Calculated properties

triclinic sodium pentafluoroorthotellurate (P1, No. 1) was studied in derived from HSE06, and from the study of self-trapping (r2SCAN, with the carrier's self-interaction removed), with any spin-orbit correction, where its calculated band gap, with any spin-orbit shift, less the depth of the self-trapped hole's level equals 1.79 eV.
Within derived from HSE06, and from the study of self-trapping (r2SCAN, with the carrier's self-interaction removed), with any spin-orbit correction, rhombohedral NaCaBiWO6 (R3, No. 146) is found to have a calculated band gap, with any spin-orbit shift, less the depth of the self-trapped hole's level of 1.39 eV.
Within derived from HSE06, and from the study of self-trapping (r2SCAN+rVV10, with the carrier's self-interaction removed), with any spin-orbit correction, Sm4(HO2)(SeO4)4(OH)3·4H2O (P1) (remark: 4f levels left out) is found to have a calculated band gap, with any spin-orbit shift, less the depth of the self-trapped hole's level of 1.61 eV.
triclinic Dy16O23(O2) (P1, No. 1) was studied in derived from HSE06, and from the study of self-trapping (r2SCAN, with the carrier's self-interaction removed), with any spin-orbit correction (remark: 4f levels left out), where its calculated band gap, with any spin-orbit shift, less the depth of the self-trapped hole's level equals 2.79 eV.
Within derived from HSE06, and from the study of self-trapping (r2SCAN, with the carrier's self-interaction removed), with any spin-orbit correction, monoclinic Na12V4O15(O2) (Pm, No. 6) is found to have a calculated band gap, with any spin-orbit shift, less the depth of the self-trapped hole's level of 2.14 eV.
Within derived from HSE06, and from the study of self-trapping (r2SCAN+rVV10, with the carrier's self-interaction removed), with any spin-orbit correction, Rb2CO3 (P21/c) is found to have a calculated band gap, with any spin-orbit shift, less the depth of the self-trapped hole's level of 3.85 eV.
orthorhombic Rb2WO(O2)F4 (Cmc21, No. 36) was studied in derived from HSE06, and from the study of self-trapping (r2SCAN+rVV10, with the carrier's self-interaction removed), with any spin-orbit correction, where its calculated band gap, with any spin-orbit shift, less the depth of the self-trapped hole's level equals 1.94 eV.
Within derived from HSE06, and from the study of self-trapping (r2SCAN+rVV10, with the carrier's self-interaction removed), with any spin-orbit correction, triclinic Na3ScCl6 (P1, No. 1) is found to have a calculated band gap, with any spin-orbit shift, less the depth of the self-trapped hole's level of 2.23 eV.
Within derived from HSE06, and from the study of self-trapping (r2SCAN+rVV10, with the carrier's self-interaction removed), with any spin-orbit correction, cubic SnGeClF3 (P213, No. 198) is found to have a calculated band gap, with any spin-orbit shift, less the depth of the self-trapped hole's level of 2.05 eV.
tetragonal Na2Ca(O2)2 (I-42d, No. 122) was studied in derived from HSE06, and from the study of self-trapping (r2SCAN, with the carrier's self-interaction removed), with any spin-orbit correction, where its calculated band gap, with any spin-orbit shift, less the depth of the self-trapped hole's level equals 1.66 eV.
Within derived from HSE06, and from the study of self-trapping (r2SCAN+rVV10, with the carrier's self-interaction removed), with any spin-orbit correction, (NH4)3KSn4F12 (P1) is found to have a calculated band gap, with any spin-orbit shift, less the depth of the self-trapped hole's level of 1.33 eV.
triclinic BaLa2O4 (P1, No. 1) was studied in derived from HSE06, and from the study of self-trapping (r2SCAN, with the carrier's self-interaction removed), with any spin-orbit correction, where its calculated band gap, with any spin-orbit shift, less the depth of the self-trapped hole's level equals 2.86 eV.
triclinic Sm3Sc(HO2)(SeO4)4(OH)3·4H2O (P1, No. 1) was studied in derived from HSE06, and from the study of self-trapping (r2SCAN+rVV10, with the carrier's self-interaction removed), with any spin-orbit correction (remark: 4f levels left out), where its calculated band gap, with any spin-orbit shift, less the depth of the self-trapped hole's level equals 1.54 eV.
rhombohedral Mg7Sn8GeF48 (R-3, No. 148) was studied in derived from HSE06, and from the study of self-trapping (r2SCAN, with the carrier's self-interaction removed), with any spin-orbit correction, where its calculated band gap, with any spin-orbit shift, less the depth of the self-trapped hole's level equals 1.46 eV.
triclinic Si20S39 (P1, No. 1) was studied in derived from HSE06, and from the study of self-trapping (r2SCAN+rVV10, with the carrier's self-interaction removed), with any spin-orbit correction, where its calculated band gap, with any spin-orbit shift, less the depth of the self-trapped hole's level equals 1.72 eV.
Within derived from HSE06, and from the study of self-trapping (r2SCAN, with the carrier's self-interaction removed), with any spin-orbit correction, orthorhombic stannic oxide (Pnma, No. 62) is found to have a calculated band gap, with any spin-orbit shift, less the depth of the self-trapped hole's level of 1.62 eV.
Within derived from HSE06, and from the study of self-trapping (r2SCAN, with the carrier's self-interaction removed), with any spin-orbit correction, Mg5Zn14AlO(OH)20F19 (P1) is found to have a calculated band gap, with any spin-orbit shift, less the depth of the self-trapped hole's level of 1.85 eV.
Within derived from HSE06, and from the study of self-trapping (r2SCAN, with the carrier's self-interaction removed), with any spin-orbit correction, triclinic Nb4O9(O2) (P1, No. 1) is found to have a calculated band gap, with any spin-orbit shift, less the depth of the self-trapped hole's level of 1.54 eV.
Within derived from HSE06, and from the study of self-trapping (r2SCAN, with the carrier's self-interaction removed), with any spin-orbit correction, triclinic Na23AuSi12O36 (P1, No. 1) is found to have a calculated band gap, with any spin-orbit shift, less the depth of the self-trapped hole's level of 1.53 eV.
Within derived from HSE06, and from the study of self-trapping (r2SCAN+rVV10, with the carrier's self-interaction removed), with any spin-orbit correction, monoclinic strontium dicarbide is found to have a calculated band gap, with any spin-orbit shift, less the depth of the self-trapped hole's level of 2.19 eV.
Within derived from HSE06, and from the study of self-trapping (r2SCAN+rVV10, with the carrier's self-interaction removed), with any spin-orbit correction, tetragonal Rb3Zn4GaF12 (I4mm, No. 107) is found to have a calculated band gap, with any spin-orbit shift, less the depth of the self-trapped hole's level of 1.38 eV.
Within derived from HSE06, and from the study of self-trapping (r2SCAN, with the carrier's self-interaction removed), with any spin-orbit correction, orthorhombic AgB3O5 (P21212, No. 18) is found to have a calculated band gap, with any spin-orbit shift, less the depth of the self-trapped hole's level of 2.57 eV.
Within derived from HSE06, and from the study of self-trapping (r2SCAN+rVV10, with the carrier's self-interaction removed), with any spin-orbit correction, cubic ZnInF3 (Pm-3m, No. 221) is found to have a calculated band gap, with any spin-orbit shift, less the depth of the self-trapped hole's level of 0.95 eV.
Within derived from HSE06, and from the study of self-trapping (r2SCAN, with the carrier's self-interaction removed), with any spin-orbit correction, triclinic LiSc12(NH)(NH2)5F30 (P1, No. 1) is found to have a calculated band gap, with any spin-orbit shift, less the depth of the self-trapped hole's level of 1.80 eV.
Within derived from HSE06, and from the study of self-trapping (r2SCAN, with the carrier's self-interaction removed), with any spin-orbit correction, monoclinic Ba6Al12O23(O2) (C2, No. 5) is found to have a calculated band gap, with any spin-orbit shift, less the depth of the self-trapped hole's level of 2.81 eV.
Within derived from HSE06, and from the study of self-trapping (r2SCAN+rVV10, with the carrier's self-interaction removed), with any spin-orbit correction, rhombohedral Te4O9 (R-3, No. 148) is found to have a calculated band gap, with any spin-orbit shift, less the depth of the self-trapped hole's level of 2.47 eV.
triclinic Si16S31 (P1, No. 1) was studied in derived from HSE06, and from the study of self-trapping (r2SCAN+rVV10, with the carrier's self-interaction removed), with any spin-orbit correction, where its calculated band gap, with any spin-orbit shift, less the depth of the self-trapped hole's level equals 1.42 eV.
Within derived from HSE06, and from the study of self-trapping (r2SCAN, with the carrier's self-interaction removed), with any spin-orbit correction, cubic In2SiF6 (Fm-3m, No. 225) is found to have a calculated band gap, with any spin-orbit shift, less the depth of the self-trapped hole's level of 0.45 eV.
Within derived from HSE06, and from the study of self-trapping (r2SCAN, with the carrier's self-interaction removed), with any spin-orbit correction, monoclinic Li11Nb3WO15(O2) (Cm, No. 8) is found to have a calculated band gap, with any spin-orbit shift, less the depth of the self-trapped hole's level of 2.10 eV.
Within derived from HSE06, and from the study of self-trapping (r2SCAN+rVV10, with the carrier's self-interaction removed), with any spin-orbit correction, monoclinic Mg3Zn12GeF32 (C2, No. 5) is found to have a calculated band gap, with any spin-orbit shift, less the depth of the self-trapped hole's level of 1.50 eV.
BiPS4 (Ibca) was studied in derived from HSE06, and from the study of self-trapping (r2SCAN+rVV10, with the carrier's self-interaction removed), with any spin-orbit correction, where its calculated band gap, with any spin-orbit shift, less the depth of the self-trapped hole's level equals 0.85 eV.
La2O3 (R-3c) was studied in derived from HSE06, and from the study of self-trapping (r2SCAN, with the carrier's self-interaction removed), with any spin-orbit correction, where its calculated band gap, with any spin-orbit shift, less the depth of the self-trapped hole's level equals 4.04 eV.